rutile zinc(II) fluoride, (110)-oriented surface, 13.3 Å thin film by PBE (remark: doubtful: it includes the strain energy of another functional's geometry) → surface energy σ 0.35 J m⁻²
Mn2FeGe (Ama2), (100) surface, 4.2 Å film by PBE → surface energy σ 1.81 J m⁻²
CuPt-ordered GaAlAs2, (11-20)-oriented surface, 12.1 Å thin film by revPBE+D3(BJ) (remark: doubtful: it includes the strain energy of another functional's geometry) → surface energy σ 1.02 J m⁻²
MgZrN2 (R-3m, no. 166), (11-20)-oriented surface, 6.4 Å thin film by PBE → surface energy σ 2.21 J m⁻²
CdHgS2 (Pmn2_1, no. 31), (100)-oriented surface, 8.3 Å thin film by PET-MAD-S 1.6 (machine-learned potential) → surface energy σ 0.30 J m⁻²
MnP-type nickel monosilicide (Pnma, no. 62), (001)-oriented surface, 5.5 Å thin film by PET-OMat-S (machine-learned potential) → surface energy σ 1.79 J m⁻²
PdAg3 (Pnnm, no. 58), (100)-oriented surface, 7.5 Å thin film by PBE → surface energy σ 0.91 J m⁻²
Cd2ZnS2Se (P3m1, no. 156), (11-20)-oriented surface, 8.3 Å thin film by Stillinger-Weber (force field) → surface energy σ 0.92 J m⁻²
PtCo2Si6 (Immm, no. 71), (001)-oriented surface, 17.3 Å thin film by PBE → surface energy σ 1.71 J m⁻²
Fe3Co2 (R-3m), (0001) surface, 12.3 Å film by LDA → surface energy σ 3.57 J m⁻²
Heusler Ni2MnSn, (110)-oriented surface, 8.4 Å thin film by PBE (remark: doubtful: it includes the strain energy of another functional's geometry) → surface energy σ 1.38 J m⁻²
PtNiGeSi (Pmn21), (100) surface, 3.5 Å film by PET-OMat-S (machine-learned potential) → surface energy σ 1.03 J m⁻²